Simulation summary

Within r2SCAN, MgSn₂F₆ (space group P2₁/c, no. 14) is found to have a bulk modulus of 10 GPa.

Within r2SCAN, Ni₈Zn₅Sn₃ (space group Pm3̄m, no. 221) is found to have an average volume per atom of 13.0 Å³/atom.